First-principles data

Q: What does HSE give for the (010) facet of Ba5ZnIn2 in Pbam, orthorhombic (14.1 Å film)?
A: The density of states within about 0.2 eV of the Fermi energy is 0.615 states/eV per atom.

Q: What does GGA-PBEsol give for the (100) facet of LaCu2GaSn in P4/nmm, tetragonal (4.4 Å film)?
A: The density of states within about 0.2 eV of the Fermi energy is 0.824 states/eV per atom.

Task: estimate the GGA-PBEsol result for Hf4SbAsP2 in P-6m2.
Answer: density of states within about 0.2 eV of the Fermi energy 0.206 states/eV per atom, polycrystalline shear modulus in the Voigt-Reuss-Hill approximation 80.53 GPa, isotropic Young's modulus in the Voigt–Reuss–Hill (VRH) scheme 202.5 GPa, single-crystal elastic constant C11 206.3 GPa, single-crystal elastic constant C12 92.27 GPa and single-crystal elastic constant C13 106.4 GPa

Q: What does GGA-PBEsol give for the (110) surface of Cr3Ru in P4/mmm (6.0 Å film) (remark: doubtful)?
A: The density of states within about 0.2 eV of the Fermi energy is 1.203 states/eV per atom, the spin polarization near the Fermi level is 17.74 % and the maximum spin magnetic moment on a single atom is 1.160 μ_B.